Calculated properties

DFT (r2SCAN) run on NbPdZn2 in P4/mmm finished: cell volume per atom = 14.9 Å³/atom